Task: estimate the rev-vdW-DF2 result for one Si atom in Ti(0001) (substitutional site, top surface layer) (remark: magnetic, but relaxed without spin).
Answer: Si height above the topmost atoms of the clean surface 0.10 angstrom, Δr(Si) relative to the lattice site 0.10 angstrom, shortest Si–Ti distance 2.80 angstrom, QTAIM charge of Si -1.52 e and maximum host-atom displacement Δr_max 0.13 angstrom

Q: What does rev-vdW-DF2 give for a single silicon solute atom on a substitutional site 0.7 Å below the (10-10) surface of ruthenium?
A: The Si height above the topmost atoms of the clean surface is -0.63 angstrom, the Δr(Si) relative to the lattice site is 0.06 angstrom, the shortest Si–Ru distance is 2.60 angstrom, the QTAIM charge of Si is 0.31 e and the maximum host-atom displacement Δr_max is 0.02 angstrom.

Q: What does rev-vdW-DF2 give for one Si atom in Mo(111) (substitutional site, top surface layer)?
A: The Si height above the topmost atoms of the clean surface is -0.02 angstrom, the Δr(Si) relative to the lattice site is 0.02 angstrom, the shortest Si–Mo distance is 2.53 angstrom, the QTAIM charge of Si is -0.44 e and the maximum host-atom displacement Δr_max is 0.10 angstrom.

Q: What does rev-vdW-DF2 give for a single silicon solute atom on a substitutional site 4.5 Å below the (111) surface of palladium?
A: The Si height above the topmost atoms of the clean surface is -4.49 angstrom, the Δr(Si) relative to the lattice site is 0.02 angstrom, the shortest Si–Pd distance is 2.65 angstrom, the QTAIM charge of Si is 0.70 e and the maximum host-atom displacement Δr_max is 0.09 angstrom.

Q: What does rev-vdW-DF2 give for a single silicon solute atom on a substitutional site 1.8 Å below the (100) surface of copper?
A: The Si height above the topmost atoms of the clean surface is -1.73 angstrom, the Δr(Si) relative to the lattice site is 0.02 angstrom, the shortest Si–Cu distance is 2.51 angstrom, the QTAIM charge of Si is 0.19 e and the maximum host-atom displacement Δr_max is 0.05 angstrom.

Q: What does rev-vdW-DF2 give for a single Si-for-Al substitution in the terminating Al plane of RuAl(100)?
A: The Si height above the topmost atoms of the clean surface is -0.19 angstrom, the Δr(Si) relative to the lattice site is 0.19 angstrom, the shortest Si–Ru distance is 2.34 angstrom, the shortest Si–Al distance is 2.68 angstrom, the QTAIM charge of Si is 0.54 e and the maximum host-atom displacement Δr_max is 0.05 angstrom.

Q: What does rev-vdW-DF2 give for Si in place of one Rh atom 2.3 Å below the Al/Rh-terminated RhAl(110) surface (remark: metastable, as a structure with a displaced host atom lies lower)?
A: The Si height above the topmost atoms of the clean surface is -1.68 angstrom, the Δr(Si) relative to the lattice site is 0.62 angstrom, the shortest Si–Rh distance is 2.45 angstrom, the shortest Si–Al distance is 2.61 angstrom, the QTAIM charge of Si is -0.22 e and the maximum host-atom displacement Δr_max is 0.56 angstrom.

Q: What does rev-vdW-DF2 give for a single Si antisite atom on the Co sublattice, 3.8 Å beneath the Si-terminated (111) surface of CoSi2?
A: The Si height above the topmost atoms of the clean surface is -3.66 angstrom, the Δr(Si) relative to the lattice site is 0.12 angstrom, the distance of the silicon atom from the nearest neighboring silicon atom is 2.47 angstrom, the QTAIM charge of Si is -0.66 e and the maximum host-atom displacement Δr_max is 0.31 angstrom.